Relaxed structures from a DFT study of Fe on Ga's site next to a vacancy of Ga in GaN (P63mc)

They can include metastable forms and reference structures, such as a clean host or a free molecule. Learned potentials proposed many of the starting structures, and made any amorphous part.

A periodic cell (FeGa148N150, charge -1, net moment 3 μB), relaxed in r2SCAN:
299
Lattice="15.919 0 0 -7.9595 13.7863 0 0 0 15.5531" pbc="T T T"
Ga 3.185 1.846 0.003
Ga 6.367 1.84 0.002
Ga 9.55 1.842 0.001
Fe -0.003 1.863 0.028
Ga 12.73 1.851 0.002
Ga -1.604 4.599 0.03
Ga 4.766 4.594 0.003
Ga 7.959 4.595 0.002
Ga 11.152 4.592 0.009
Ga -3.175 7.346 0.008
Ga 3.173 7.347 0.003
Ga 6.364 7.351 0.003
Ga 9.555 7.35 0.003
Ga -4.775 10.109 0.003
Ga -1.594 10.109 0.001
Ga 1.588 10.11 0.002
Ga 4.772 10.11 0.002
Ga 7.958 10.111 0.004
Ga -6.371 12.872 0.01
Ga -3.186 12.868 0.003
Ga -0.001 12.868 0.001
Ga 3.182 12.87 0.003
Ga 6.367 12.874 0.01
N 0.004 1.613 1.815
N 12.728 1.835 1.949
N -1.71 4.673 1.885
N 1.773 4.703 1.874
N -0.006 7.366 1.947
N 3.188 1.83 1.954
N 6.367 1.837 1.955
N 9.546 1.837 1.954
N 4.777 4.59 1.956
N 7.952 4.595 1.954
N 11.124 4.588 1.955
N -3.192 7.377 1.954
N 3.181 7.362 1.955
N 6.363 7.35 1.955
N 9.549 7.351 1.954
N -4.779 10.111 1.954
N -1.594 10.117 1.953
N 1.589 10.114 1.955
N 4.772 10.107 1.954
N 7.957 10.107 1.955
N -6.357 12.849 1.957
N -3.183 12.866 1.955
N -0.002 12.869 1.954
N 3.179 12.868 1.955
N 6.355 12.851 1.957
Ga 1.606 0.91 2.604
Ga 4.778 0.915 2.597
Ga 7.96 0.919 2.594
Ga 11.144 0.925 2.593
Ga 14.308 0.921 2.597
Ga 3.181 3.653 2.618
Ga 6.368 3.675 2.597
Ga 9.551 3.677 2.594
Ga 12.783 3.69 2.584
Ga -1.586 6.397 2.582
Ga 1.563 6.45 2.611
Ga 4.766 6.43 2.592
Ga 7.959 6.432 2.592
Ga 11.155 6.426 2.583
Ga -3.185 9.191 2.594
Ga -0.007 9.19 2.592
Ga 3.179 9.193 2.595
Ga 6.365 9.189 2.593
Ga 9.552 9.188 2.592
Ga -4.771 11.941 2.597
Ga -1.591 11.948 2.594
Ga 1.59 11.95 2.594
Ga 4.767 11.944 2.596
Ga 7.957 11.949 2.593
N 1.598 0.909 4.545
N 4.777 0.917 4.55
N 7.959 0.919 4.548
N 11.143 0.918 4.547
N 14.328 0.914 4.541
N 6.37 3.676 4.549
N 9.549 3.675 4.548
N 12.733 3.674 4.541
N -1.592 6.439 4.541
N 4.775 6.433 4.547
N 7.959 6.433 4.546
N 11.143 6.433 4.541
N -3.185 9.194 4.548
N 0 9.193 4.547
N 3.184 9.193 4.548
N 6.366 9.19 4.547
N 9.551 9.19 4.546
N -4.773 11.944 4.55
N -1.591 11.949 4.548
N 1.591 11.949 4.547
N 4.774 11.946 4.548
N 7.959 11.945 4.546
N 3.195 3.672 4.555
N 1.594 6.44 4.551
N 0.019 3.665 4.667
Ga -1.548 4.572 5.131
Ga 3.179 1.838 5.189
Ga 6.367 1.838 5.186
Ga 9.554 1.839 5.184
Ga 12.743 1.847 5.176
Ga 0.004 1.872 5.161
Ga 1.563 4.576 5.163
Ga 4.774 4.595 5.187
Ga 7.962 4.595 5.185
Ga 11.155 4.592 5.174
Ga -3.176 7.345 5.175
Ga -0.006 7.344 5.181
Ga 3.179 7.35 5.185
Ga 9.556 7.349 5.18
Ga 6.366 7.351 5.184
Ga -4.774 10.107 5.186
Ga -1.592 10.108 5.184
Ga 1.59 10.109 5.184
Ga 4.774 10.11 5.186
Ga 7.959 10.109 5.184
Ga -6.368 12.866 5.185
Ga -3.184 12.866 5.187
Ga 0 12.867 5.186
Ga 3.184 12.869 5.184
Ga 6.369 12.871 5.182
N 0.002 1.813 7.149
N 3.185 1.836 7.142
N 6.368 1.838 7.14
N 9.551 1.837 7.138
N 12.735 1.836 7.134
N -1.604 4.603 7.134
N 4.782 4.596 7.141
N 7.96 4.596 7.139
N 11.14 4.595 7.133
N -3.186 7.356 7.133
N 0.001 7.355 7.138
N 3.188 7.358 7.139
N 6.369 7.353 7.138
N 9.55 7.353 7.136
N -4.777 10.109 7.14
N -1.592 10.112 7.138
N 1.592 10.112 7.139
N 4.776 10.11 7.14
N 7.959 10.109 7.139
N -6.365 12.861 7.139
N -3.183 12.866 7.141
N 0 12.868 7.14
N 3.183 12.867 7.139
N 6.366 12.862 7.137
N 1.614 4.607 7.151
Ga 0.001 3.676 7.723
Ga 1.588 0.916 7.776
Ga 4.775 0.919 7.777
Ga 7.961 0.92 7.777
Ga 11.147 0.921 7.772
Ga 14.33 0.918 7.772
Ga 3.184 3.68 7.775
Ga 6.369 3.677 7.777
Ga 9.554 3.678 7.773
Ga 12.741 3.681 7.763
Ga -1.594 6.427 7.764
Ga 1.594 6.432 7.772
Ga 4.775 6.434 7.775
Ga 7.96 6.434 7.775
Ga 11.146 6.432 7.769
Ga -3.184 9.188 7.773
Ga -0.001 9.189 7.773
Ga 3.184 9.191 7.776
Ga 6.367 9.191 7.777
Ga 9.551 9.189 7.776
Ga -4.776 11.946 7.778
Ga -1.592 11.947 7.777
Ga 1.592 11.948 7.777
Ga 4.776 11.949 7.776
Ga 7.959 11.949 7.775
N 1.596 0.916 9.732
N 4.778 0.918 9.731
N 7.959 0.919 9.731
N 11.141 0.918 9.727
N 14.323 0.916 9.729
N 0 3.677 9.706
N 3.189 3.674 9.732
N 6.369 3.677 9.731
N 9.55 3.677 9.727
N 12.73 3.674 9.722
N -1.593 6.439 9.723
N 1.593 6.44 9.729
N 4.777 6.435 9.73
N 7.959 6.435 9.73
N 11.141 6.435 9.724
N -3.185 9.193 9.728
N 0 9.196 9.727
N 3.184 9.194 9.731
N 6.367 9.192 9.732
N 9.55 9.191 9.731
N -4.776 11.948 9.733
N -1.592 11.949 9.731
N 1.591 11.949 9.731
N 4.775 11.948 9.731
N 7.959 11.949 9.732
Ga -0.001 1.844 10.348
Ga -1.59 4.595 10.345
Ga 1.587 4.594 10.349
Ga 3.184 1.838 10.366
Ga 6.367 1.839 10.37
Ga 9.552 1.84 10.367
Ga 12.734 1.84 10.361
Ga 4.776 4.596 10.368
Ga 7.96 4.596 10.369
Ga 11.144 4.596 10.362
Ga -3.184 7.352 10.363
Ga -0.002 7.354 10.36
Ga 3.183 7.354 10.367
Ga 6.367 7.353 10.37
Ga 9.553 7.352 10.368
Ga -4.776 10.11 10.369
Ga -1.593 10.11 10.368
Ga 1.591 10.111 10.368
Ga 4.775 10.111 10.37
Ga 7.959 10.111 10.37
Ga -6.368 12.869 10.371
Ga -3.184 12.868 10.37
Ga 0 12.868 10.37
Ga 3.184 12.869 10.368
Ga 6.367 12.87 10.37
N -0.002 1.84 12.305
N 3.183 1.838 12.32
N 6.366 1.839 12.323
N 9.55 1.839 12.321
N 12.733 1.837 12.314
N -1.597 4.598 12.3
N 1.592 4.597 12.307
N 4.777 4.598 12.321
N 7.958 4.596 12.322
N 11.139 4.598 12.314
N -3.188 7.355 12.314
N -0.001 7.358 12.31
N 3.185 7.355 12.32
N 6.367 7.354 12.324
N 9.55 7.354 12.322
N -4.778 10.112 12.323
N -1.594 10.112 12.321
N 1.591 10.112 12.322
N 4.775 10.112 12.324
N 7.958 10.112 12.325
N -6.37 12.87 12.326
N -3.185 12.868 12.324
N -0.001 12.868 12.323
N 3.183 12.868 12.322
N 6.367 12.87 12.325
Ga -0.007 3.681 12.934
Ga -1.593 6.434 12.95
Ga 1.587 6.435 12.948
Ga 1.585 0.927 12.956
Ga 4.773 0.92 12.963
Ga 7.959 0.921 12.962
Ga 11.144 0.922 12.961
Ga 14.328 0.928 12.955
Ga 3.181 3.678 12.951
Ga 6.366 3.678 12.963
Ga 9.553 3.679 12.962
Ga 12.734 3.678 12.951
Ga 4.773 6.435 12.963
Ga 7.959 6.434 12.963
Ga 11.145 6.433 12.962
Ga -3.185 9.189 12.962
Ga -0.002 9.19 12.96
Ga 3.182 9.191 12.962
Ga 6.366 9.192 12.963
Ga 9.551 9.191 12.963
Ga -1.593 11.948 12.962
Ga 1.591 11.949 12.962
Ga -4.778 11.95 12.964
Ga 4.775 11.951 12.964
Ga 7.958 11.951 12.966
N 1.595 0.927 14.913
N 4.776 0.92 14.916
N 7.958 0.92 14.914
N 11.139 0.919 14.913
N 14.32 0.926 14.91
N -0.009 3.668 14.881
N 3.182 3.674 14.899
N 6.364 3.678 14.915
N 9.549 3.678 14.913
N 12.727 3.671 14.888
N -1.589 6.441 14.887
N 1.585 6.435 14.896
N 4.771 6.433 14.917
N 7.958 6.435 14.915
N 11.145 6.433 14.913
N -3.185 9.192 14.912
N -0.001 9.194 14.912
N 3.181 9.19 14.915
N 6.366 9.191 14.916
N 9.55 9.192 14.915
N -1.594 11.95 14.915
N 1.591 11.949 14.915
N 4.775 11.949 14.916
N -4.778 11.95 14.916
N 7.958 11.952 14.918
Ga 1.571 4.586 15.531
Ga -0.007 7.348 15.55
